First-principles data

Q: What does r2SCAN+rVV10 give for the reaction O-H* + GaMe3 → O-GaMe2* + CH4 (first ligand exchange) on hydroxylated α-Al₂O₃(0001) surface (15.3 bridging OH nm⁻²) (lateral cell area of 1.37 nm²)?
A: The H-C distance at the transition state (a bond that the reaction forms) is 1.41 Å, the Ga-O distance at the transition state (a bond that the reaction forms) is 1.87 Å, the O-H distance at the transition state (a bond that the reaction breaks) is 1.20 Å, the Ga-C distance at the transition state (a bond that the reaction breaks) is 2.23 Å and the lower bound on the transition state's imaginary frequency is 882 cm-1.